{"compound": "TmAgS2 (thulium silver sulfide)", "space_group": "I4_1md", "method": "a search for surface states (r2SCAN)", "remark": "a learned potential puts a cut that couldn't be used 0.08 J/m² lower; 4f levels left out", "computed extent of unoccupied surface states into the band gap [eV]": 0.05, "computed intrusion of filled surface bands into the bulk gap [eV]": 0.00, "computed combined extension of occupied and unoccupied surface states into the gap [eV]": 0.05}
{"compound": "dolomite-type BaSn(BO3)2", "method": "a search for surface states (r2SCAN)", "computed extent of unoccupied surface states into the band gap [eV]": 0.45, "computed intrusion of filled surface bands into the bulk gap [eV]": 0.71, "computed combined extension of occupied and unoccupied surface states into the gap [eV]": 1.16}
{"compound": "InGaO3 II", "method": "a search for surface states (r2SCAN+rVV10)", "computed extent of unoccupied surface states into the band gap [eV]": 0.17, "computed intrusion of filled surface bands into the bulk gap [eV]": 0.57, "computed combined extension of occupied and unoccupied surface states into the gap [eV]": 0.74}
{"compound": "CaBiO3 (calcium bismuth oxide)", "space_group": "P2_1/c", "method": "a search for surface states (r2SCAN)", "remark": "may differ on a face or cut of like energy; the crystal distorts in a learned potential", "computed extent of unoccupied surface states into the band gap [eV]": 0.00, "computed intrusion of filled surface bands into the bulk gap [eV]": 0.00, "computed combined extension of occupied and unoccupied surface states into the gap [eV]": 0.00}
{"compound": "LaYTe3 (lanthanum yttrium telluride)", "space_group": "Cmcm", "method": "a search for surface states (r2SCAN)", "remark": "may differ on a face or cut of like energy; a narrow gap among heavy atoms, without spin-orbit coupling", "computed extent of unoccupied surface states into the band gap [eV]": 0.00, "computed intrusion of filled surface bands into the bulk gap [eV]": 0.00, "computed combined extension of occupied and unoccupied surface states into the gap [eV]": 0.00}
{"compound": "CdSnP2 chalcopyrite", "method": "a search for surface states (r2SCAN)", "remark": "may differ on a face or cut of like energy", "computed extent of unoccupied surface states into the band gap [eV]": 0.00, "computed intrusion of filled surface bands into the bulk gap [eV]": 0.00, "computed combined extension of occupied and unoccupied surface states into the gap [eV]": 0.00}
{"compound": "Ag3PSe4", "space_group": "Pmn21", "method": "a search for surface states (r2SCAN)", "computed extent of unoccupied surface states into the band gap [eV]": 0.00, "computed intrusion of filled surface bands into the bulk gap [eV]": 0.10, "computed combined extension of occupied and unoccupied surface states into the gap [eV]": 0.10}
{"compound": "chalcopyrite CuAlS2", "space_group": "I-42d", "method": "a search for surface states (r2SCAN)", "remark": "may differ on a face or cut of like energy", "computed extent of unoccupied surface states into the band gap [eV]": 0.15, "computed intrusion of filled surface bands into the bulk gap [eV]": 0.00, "computed combined extension of occupied and unoccupied surface states into the gap [eV]": 0.15}
{"compound": "stannite Cu2HgSiTe4", "space_group": "I-42m", "method": "a search for surface states (r2SCAN+rVV10)", "remark": "may differ on a face or cut of like energy; a narrow gap among heavy atoms, without spin-orbit coupling", "computed extent of unoccupied surface states into the band gap [eV]": 0.00, "computed intrusion of filled surface bands into the bulk gap [eV]": 0.00, "computed combined extension of occupied and unoccupied surface states into the gap [eV]": 0.00}
{"compound": "OsSbS", "space_group": "P2_1/c", "method": "a search for surface states (r2SCAN)", "remark": "may differ on a face or cut of like energy", "computed extent of unoccupied surface states into the band gap [eV]": 0.69, "computed intrusion of filled surface bands into the bulk gap [eV]": 0.29, "computed combined extension of occupied and unoccupied surface states into the gap [eV]": 0.98}
{"compound": "Mg2Sn2AsP3", "space_group": "C2", "method": "a search for surface states (r2SCAN+rVV10)", "remark": "may differ on a face or cut of like energy", "computed extent of unoccupied surface states into the band gap [eV]": 0.41, "computed intrusion of filled surface bands into the bulk gap [eV]": 0.00, "computed combined extension of occupied and unoccupied surface states into the gap [eV]": 0.41}
{"compound": "Ca4In6O13 (calcium indium oxide)", "space_group": "Iba2", "method": "a search for surface states (r2SCAN)", "remark": "may differ on a face or cut of like energy", "computed extent of unoccupied surface states into the band gap [eV]": 0.31, "computed intrusion of filled surface bands into the bulk gap [eV]": 0.20, "computed combined extension of occupied and unoccupied surface states into the gap [eV]": 0.51}
{"compound": "Dy4Te3S4", "space_group": "C2/m", "method": "a search for surface states (r2SCAN+rVV10)", "remark": "4f levels left out", "computed extent of unoccupied surface states into the band gap [eV]": 0.00, "computed intrusion of filled surface bands into the bulk gap [eV]": 0.03, "computed combined extension of occupied and unoccupied surface states into the gap [eV]": 0.03}
{"compound": "ScGaN2 (scandium gallium nitride)", "space_group": "Pna2_1", "method": "a search for surface states (r2SCAN)", "remark": "may differ on a face or cut of like energy", "computed extent of unoccupied surface states into the band gap [eV]": 0.82, "computed intrusion of filled surface bands into the bulk gap [eV]": 0.36, "computed combined extension of occupied and unoccupied surface states into the gap [eV]": 1.17}
{"compound": "PrZrO2N", "space_group": "P2_1/c", "method": "a search for surface states (r2SCAN)", "remark": "may differ on a face or cut of like energy; 4f levels left out", "computed extent of unoccupied surface states into the band gap [eV]": 0.00, "computed intrusion of filled surface bands into the bulk gap [eV]": 0.04, "computed combined extension of occupied and unoccupied surface states into the gap [eV]": 0.04}
{"compound": "SrB2O4", "space_group": "Pbcn", "method": "a search for surface states (r2SCAN)", "computed extent of unoccupied surface states into the band gap [eV]": 0.09, "computed intrusion of filled surface bands into the bulk gap [eV]": 0.23, "computed combined extension of occupied and unoccupied surface states into the gap [eV]": 0.32}
{"compound": "CuTaS3 (copper tantalum sulfide)", "space_group": "Pnma", "method": "a search for surface states (r2SCAN+rVV10)", "computed extent of unoccupied surface states into the band gap [eV]": 0.00, "computed intrusion of filled surface bands into the bulk gap [eV]": 0.02, "computed combined extension of occupied and unoccupied surface states into the gap [eV]": 0.02}
{"compound": "Ag3PS4", "space_group": "Pmn2_1", "method": "a search for surface states (r2SCAN)", "remark": "may differ on a face or cut of like energy", "computed extent of unoccupied surface states into the band gap [eV]": 0.00, "computed intrusion of filled surface bands into the bulk gap [eV]": 0.00, "computed combined extension of occupied and unoccupied surface states into the gap [eV]": 0.00}
{"compound": "La2GaN3 (lanthanum gallium nitride)", "space_group": "C2/c", "method": "a search for surface states (r2SCAN)", "remark": "may differ on a face or cut of like energy", "computed extent of unoccupied surface states into the band gap [eV]": 0.87, "computed intrusion of filled surface bands into the bulk gap [eV]": 0.21, "computed combined extension of occupied and unoccupied surface states into the gap [eV]": 1.08}
{"compound": "ZrW2O8 (zirconium tungsten oxide)", "space_group": "C2/c", "method": "a search for surface states (r2SCAN)", "remark": "may differ on a face or cut of like energy", "computed extent of unoccupied surface states into the band gap [eV]": 0.00, "computed intrusion of filled surface bands into the bulk gap [eV]": 0.26, "computed combined extension of occupied and unoccupied surface states into the gap [eV]": 0.26}
{"compound": "SnGe3O8", "space_group": "Immm", "method": "a search for surface states (r2SCAN)", "remark": "may differ on a face or cut of like energy", "computed extent of unoccupied surface states into the band gap [eV]": 0.06, "computed intrusion of filled surface bands into the bulk gap [eV]": 0.42, "computed combined extension of occupied and unoccupied surface states into the gap [eV]": 0.49}
{"compound": "orthorhombic CaHfO3", "space_group": "Pnma", "method": "a search for surface states (r2SCAN)", "remark": "may differ on a face or cut of like energy", "computed extent of unoccupied surface states into the band gap [eV]": 0.87, "computed intrusion of filled surface bands into the bulk gap [eV]": 0.72, "computed combined extension of occupied and unoccupied surface states into the gap [eV]": 1.58}
{"compound": "chalcopyrite BeGeAs2", "method": "a search for surface states (r2SCAN)", "remark": "may differ on a face or cut of like energy", "computed extent of unoccupied surface states into the band gap [eV]": 0.46, "computed intrusion of filled surface bands into the bulk gap [eV]": 0.00, "computed combined extension of occupied and unoccupied surface states into the gap [eV]": 0.46}
{"compound": "DyCuOSe", "space_group": "P4/nmm", "method": "a search for surface states (r2SCAN)", "remark": "may differ on a face or cut of like energy; 4f levels left out", "computed extent of unoccupied surface states into the band gap [eV]": 0.00, "computed intrusion of filled surface bands into the bulk gap [eV]": 0.45, "computed combined extension of occupied and unoccupied surface states into the gap [eV]": 0.45}